First-principles data

SrScPt2Zn (I-4m2) | PBEsol | bulk modulus: 94 GPa
HfCrRuAl (No. 216) | r2SCAN | cell volume per atom: 15.5 Å3/atom
MgMoO4 (No. 15), freestanding sheet, 1 layer | HISS | valence band maximum below the vacuum level: 9.95 eV
MgLaCu2, (10-10)-cut slab, about 8 Å thick, with Co for the outermost Cu | HSE03 | calculated bandgap: 0.00 eV
Y8Si5As (No. 82), neutral arsenic-on-silicon antisite (site 1 of 2), 28-atom cell | PBEsol | mean density of states in a window of roughly ±0.4 eV centred on EF: 0.617 states/eV per atom
Pu(110) surface (No. 70), 10.3 Å film | v2-sregTM | work function φ: 3.54 eV
Zr2TiZn3 (P4/mmm) | HSE06 (remark: doubtful: it includes the strain energy of another functional's geometry) | formation enthalpy: -0.25 eV atom⁻¹
Cu2Al3 (P-3m1), V substituting for Al (11-fold site), 1 in 18 | r2SCAN | lattice parameter along the a axis: 4.114 angstrom | unit-cell edge length c: 4.985 angstrom | ⟨d⟩ from the doped site to its 11 NNs: 2.717 angstrom | relative change in volume per atom: 0.466 %
Ti2TaNbAl10Hg2 (No. 25), far pair | PET-MAD-S 1.6 (machine-learned potential) | energy change ΔE on forming the pair from isolated defects: -0.663 eV
Cr3Si-type Nb3Rh, molybdenum-on-niobium substitution, 1 in 24 | r2SCAN | lattice parameter along the a axis: 5.140 angstrom | ⟨d⟩ from the doped site to its 14 NNs: 2.973 angstrom | relative change in volume per atom: -0.497 %
YTlSeTe (P-6m2), neutral Se interstitial, 32-atom cell, from the pure elements | PET-OMat-S (machine-learned potential) | E_f: 0.36 eV
FePtPdNi5 (No. 38), gallium-on-platinum substitution, 1 in 4 | r2SCAN (remark: doubtful: the average over energy may be far from the value at the Fermi level itself, and can even change the other way) | near-EF spin polarization: -63.77 %
TiV3C2P2(11-20) surface (No. 156), 4.6 Å film | r2SCAN | work function φ: 4.43 eV
Ta2CN (P-6m2), (11-20) surface, 5.9 Å film | HSE06 | mean density of states in a window of roughly ±0.2 eV centred on EF: 0.421 states/eV per atom
In2AlPAs2 (Pm) | TPSSh | calculated bandgap: 1.16 eV
La2CuZn4Al3 (No. 115), neutral copper-on-aluminum antisite (5-fold site), 30-atom cell | r²SCAN+SOC | mean density of states in a window of roughly ±0.4 eV centred on EF: 0.493 states/eV per atom